First-principles data

Formula	Space group	System	Method	Remark	Result
Hf5Si3	P63/mcm	Sn substituting for Si, 1 in 18	DFT (LDA)	doubtful: it includes the strain energy of another functional's geometry	ΔE_sub 1.20 eV
copper bismuth oxide Cu2BiO4	#88	-	DFT-PBEsol	-	N(E) within ~0.4 eV of E_F 0.460 states/eV per atom; spin polarisation in the vicinity of the Fermi level 7.36 %; largest local magnetic moment (spin contribution) 0.088 Bohr magnetons
Tl2PtCl5Br	#107	-	DFT-r2SCAN	-	calculated minimum direct band gap 1.774 eV
indium nickel oxide InNiO3	#161	(11-20) surface plane, 10.4 Å thick film	DFT-r2SCAN	-	average distance from each atom to its closest neighbor 1.931 Å; z_max − z_min of the slab's atomic positions 9.456 Å; shortest nearest-neighbor distance 1.852 Å
Ga2AlPAs2	Imm2	(010) surface, 17.8 Å film	DFT-PBEsol	-	specific surface energy 0.68 J m-2
scandium titanium tin oxide Sc2Ti2Sn2O	#139	N_{i}^0 center, 35-atom cell, chemical potentials of the pure elements	DFT (LDA)	doubtful: it includes the strain energy of another functional's geometry	ΔE_f -2.07 eV
Ca5Zn2Sb	Fmmm	neutral Ca vacancy (14-fold site), 32-atom cell, from the pure elements	DFT-r2SCAN	-	ΔE_f 0.75 eV
CoC4N2H4Cl2	-	P_{C} center in a sheet, 1/8 substitution	DFT-r2SCAN	doubtful: the run may have ended in a false, metastable or unconverged electronic or spin state	net magnetic moment of the simulation cell (spin only) 3 Bohr magnetons; largest local magnetic moment (spin contribution) 1.112 Bohr magnetons
SrInBF6	#1	-	DFT (LDA)	-	calculated E_gap 2.96 eV
HfN	P63/mmc	(10-10) surface, 5.4 Å film	DFT-r2SCAN	-	average distance from each atom to its closest neighbor 2.174 Å; z_max − z_min of the slab's atomic positions 3.997 Å; shortest nearest-neighbor distance 2.153 Å
PtGeTe (010)	#29	12.6 Å thick film	DFT-r2SCAN	-	E_vac − E_VBM 5.11 eV
TiNbMn4	P-3m1	-	LAK	-	calculated E_gap 0.00 eV
BaSiSe3	#12	In_{Si} center, 1/8 substitution	DFT-PBEsol	-	ΔE_sub 1.36 eV
silver antimonide AgSb3	#166	Va_{Ag}^0 center, calculated in a cell of 52 atoms	r2SCAN+SOC	-	N(E) within ~0.4 eV of E_F 0.479 states/eV per atom
hafnium zirconium niobium sulfide Hf2ZrNbS8	#6	sheet, thickness of 2 layers	HSE06+D3(BJ)	-	N(E) within ~0.2 eV of E_F 0.218 states/eV per atom
intermetallic MnAuAg (100)	#107	5.0 Å thick film	DFT-HSE06	-	electron work function 3.88 eV
tantalum molybdenum gallium carbide Ta3MoGa2C2	#156	-	r2SCAN+SOC	-	N(E) within ~0.2 eV of E_F 0.408 states/eV per atom
intermetallic TiCu2	#63	-	DFT-PBEsol	-	mean atomic volume 12.8 Å³/atom
intermetallic Ag4Cu (100)	#129	11.4 Å thick film	DFT-HSE06	-	calculated E_gap 0.00 eV
VRh3	Pm-3m	Na substituting for V, 1 in 8	DFT-r2SCAN	-	N(E) within ~0.4 eV of E_F 0.751 states/eV per atom
intermetallic TaPd	#123	-	AM05	-	N(E) within ~0.2 eV of E_F 0.764 states/eV per atom; mean Fermi speed 5.285 10⁵ m/s
intermetallic Mg5In4Al	#123	-	DFT-PBEsol	-	frequency of the lowest Γ-point optical mode (negative values denote imaginary frequencies) 28.90 cm-1
BaSrSbI	#160	Sn_{Sb} center, 1/7 substitution	DFT-r2SCAN	doubtful	calculated width of the largest electronic gap close to E_F 0.522 eV
Mg3Y3PdAuCu	#143	Y_{i}^0 center, calculated in a cell of 27 atoms	DFT-r2SCAN	doubtful: a label or description may not fit the structure that was computed	N(E) within ~0.4 eV of E_F 0.648 states/eV per atom
Ti6BP2 (10-10)	#189	5.6 Å thick film	DFT-r2SCAN	-	electron work function 3.91 eV
intermetallic Ru2CoNi3	#156	-	DFT-HSE06	-	calculated E_gap 0.00 eV
intermetallic Pd15AuIn4	#123	Au_{Pd}^0 center (site 1 of 6), calculated in a cell of 40 atoms	DFT-r2SCAN	-	N(E) within ~0.4 eV of E_F 0.711 states/eV per atom
intermetallic Cr2Co (110)	#139	8.5 Å thick film	DFT-r2SCAN	-	specific surface energy 3.63 J m-2
TlFeBr3	Pnma	(001) surface, 22.6 Å film	r2SCAN+rVV10	-	CBM depth below vacuum 3.89 eV
zirconium tungsten titanium carbide ZrWTi3C5	#160	-	DFT-r2SCAN	-	N(E) within ~0.4 eV of E_F 0.244 states/eV per atom
intermetallic Ca5Ag4Zn (101)	#123	3.6 Å thick film	HSEsol	doubtful: it includes the strain energy of another functional's geometry	specific surface energy 0.80 J m-2
W3MoS6Te2	#187	Mo_{W}^0 center (next to 6 Te), 36-atom cell, chemical potentials of the pure elements	DFT-HSE06	doubtful: it includes the strain energy of another functional's geometry	ΔE_f -0.66 eV